r2SCAN run on tetragonal Ca2Rh3ZnAs4 (P-4m2, no. 115) finished: nearest-neighbour Rh–As distance = 2.44 Å, nearest-neighbour Zn–As distance = 2.56 Å, nearest-neighbour Ca–As distance = 3.23 Å
r2SCAN run on orthorhombic MgNiIn (Fddd, no. 70) finished: smallest nickel–nickel separation d_min = 2.59 Å, nearest-neighbour Mg–Ni distance = 2.66 Å, nearest-neighbour Ni–In distance = 2.66 Å
r2SCAN+U run on CuPtO2 (Pmna) finished: nearest-neighbour Cu–O distance = 1.97 Å, nearest-neighbour Pt–O distance = 2.02 Å
r2SCAN run on tetragonal Ta2NbW (P4/mmm, no. 123) finished: nearest-neighbour Ta–W distance = 2.80 Å, nearest-neighbour Ta–Nb distance = 2.86 Å
r2SCAN run on SrPt2InSn (P4/nmm) finished: nearest-neighbour Pt–Sn distance = 2.63 Å, nearest-neighbour Pt–In distance = 2.74 Å, nearest-neighbour Sr–Pt distance = 3.50 Å
r2SCAN run on tetragonal TaNi14Zn (P4/mmm, no. 123) finished: smallest nickel–nickel separation d_min = 2.45 Å, nearest-neighbour Ni–Zn distance = 2.50 Å, nearest-neighbour Ta–Ni distance = 2.50 Å
r2SCAN+rVV10 run on monoclinic CoTh2I2 (C2/m, no. 12) finished: nearest-neighbour Co–Th distance = 2.52 Å, nearest-neighbour Th–I distance = 3.28 Å
r2SCAN run on CaLa2YRh (P4/mmm) finished: nearest-neighbour La–Rh distance = 2.81 Å, nearest-neighbour Y–Rh distance = 2.84 Å, nearest-neighbour Ca–Y distance = 3.97 Å
r2SCAN run on orthorhombic MgPtZn (Cmcm, no. 63) finished: nearest-neighbour Pt–Zn distance = 2.57 Å, nearest-neighbour Mg–Pt distance = 2.75 Å
r2SCAN+rVV10 run on rhombohedral Rb4Ce3HfSe8 (R-3m, no. 166) finished: nearest-neighbour Hf–Se distance = 2.75 Å, nearest-neighbour Ce–Se distance = 2.97 Å, nearest-neighbour Rb–Se distance = 3.37 Å
r2SCAN run on monoclinic Ca2ScTaN4 (P2/m, no. 10) finished: nearest-neighbour Ta–N distance = 2.11 Å, nearest-neighbour Sc–N distance = 2.24 Å, nearest-neighbour Ca–N distance = 2.40 Å
r2SCAN+U run on FrNp2O6 (P-1) finished: nearest-neighbour Np–O distance = 1.93 Å, nearest-neighbour Fr–O distance = 3.45 Å
r2SCAN+rVV10 run on tetragonal Cs2Mg2BiP (P4mm, no. 99) finished: nearest-neighbour Mg–P distance = 2.71 Å, nearest-neighbour Mg–Bi distance = 2.93 Å, nearest-neighbour Cs–P distance = 3.72 Å, nearest-neighbour Cs–Bi distance = 3.74 Å
r2SCAN run on orthorhombic HfTi2C (Cmmm, no. 65) finished: nearest-neighbour Ti–C distance = 2.09 Å, nearest-neighbour Hf–C distance = 2.31 Å
r2SCAN+rVV10 run on monoclinic CsRbCuBr4 (P21/m, no. 11) finished: nearest-neighbour Cu–Br distance = 2.37 Å, nearest-neighbour Rb–Br distance = 3.37 Å, nearest-neighbour Cs–Br distance = 3.63 Å
r2SCAN run on orthorhombic Au8In2Sn (Immm, no. 71) finished: nearest-neighbour Au–In distance = 2.81 Å, smallest gold–gold separation d_min = 2.84 Å, nearest-neighbour Au–Sn distance = 2.91 Å
r2SCAN run on Ir3Ga2B (Pmm2) finished: nearest-neighbour Ir–B distance = 2.18 Å, nearest-neighbour Ir–Ga distance = 2.58 Å
r2SCAN run on tetragonal FeRuRh6 (P4/mmm, no. 123) finished: nearest-neighbour Fe–Rh distance = 2.67 Å, smallest rhodium–rhodium separation d_min = 2.67 Å, nearest-neighbour Ru–Rh distance = 2.67 Å
r2SCAN run on cubic MoMn4Ir (F-43m, no. 216) finished: smallest manganese–manganese separation d_min = 2.37 Å, nearest-neighbour Mn–Ir distance = 2.79 Å, nearest-neighbour Mo–Mn distance = 2.79 Å
r2SCAN run on K3ZnF6 (P-1) finished: nearest-neighbour Zn–F distance = 1.85 Å, nearest-neighbour K–F distance = 2.52 Å
r2SCAN run on Y6As5F (C2/m) finished: nearest-neighbour Y–As distance = 2.81 Å, nearest-neighbour Y–F distance = 2.92 Å
r2SCAN+rVV10 run on monoclinic SnGeO3 (P21/c, no. 14) finished: nearest-neighbour Ge–O distance = 1.75 Å, nearest-neighbour Sn–O distance = 2.15 Å
r2SCAN+rVV10 run on triclinic C12H14ClNO2S (P-1, no. 2) finished: nearest-neighbour C–H distance = 1.08 Å, nearest-neighbour C–O distance = 1.23 Å, nearest-neighbour C–N distance = 1.30 Å, smallest carbon–carbon separation d_min = 1.38 Å, nearest-neighbour C–Cl distance = 1.74 Å, nearest-neighbour C–S distance = 1.75 Å
r2SCAN run on cubic MnPt6Cu (Fm-3m, no. 225) finished: nearest-neighbour Mn–Pt distance = 2.75 Å, nearest-neighbour Pt–Cu distance = 2.75 Å
r2SCAN run on trigonal K2LiFeH6 (P-3m1, no. 164) finished: nearest-neighbour Fe–H distance = 1.61 Å, nearest-neighbour Li–H distance = 1.93 Å, nearest-neighbour K–H distance = 2.82 Å
r2SCAN+rVV10 run on NbSeS (R3m) finished: nearest-neighbour Nb–S distance = 2.47 Å, nearest-neighbour Nb–Se distance = 2.61 Å
r2SCAN run on triclinic Zr6RuO (P-1, no. 2) finished: nearest-neighbour Zr–O distance = 2.20 Å, nearest-neighbour Zr–Ru distance = 2.61 Å
r2SCAN run on hexagonal Th2NbB6C3 (P6/mmm, no. 191) finished: nearest-neighbour B–C distance = 1.52 Å, nearest-neighbour Nb–B distance = 2.50 Å, nearest-neighbour Th–C distance = 2.59 Å
r2SCAN+rVV10 run on orthorhombic RbLuZnTe2S (Cmcm, no. 63) finished: nearest-neighbour Zn–S distance = 2.45 Å, nearest-neighbour Zn–Te distance = 2.60 Å, nearest-neighbour Lu–S distance = 2.78 Å, nearest-neighbour Rb–S distance = 3.54 Å
r2SCAN+rVV10 run on C10H8N2O4Zn (P-1) finished: nearest-neighbour H–C distance = 1.08 Å, nearest-neighbour C–O distance = 1.27 Å, nearest-neighbour N–O distance = 1.34 Å, nearest-neighbour Zn–O distance = 2.04 Å
r2SCAN run on tetragonal Sc2MgGa2 (P4/mbm, no. 127) finished: smallest gallium–gallium separation d_min = 2.51 Å, nearest-neighbour Sc–Ga distance = 2.82 Å, nearest-neighbour Mg–Ga distance = 2.84 Å
r2SCAN+rVV10 run on orthorhombic zinc fluoride (Cmce, no. 64) finished: nearest-neighbour Zn–F distance = 2.03 Å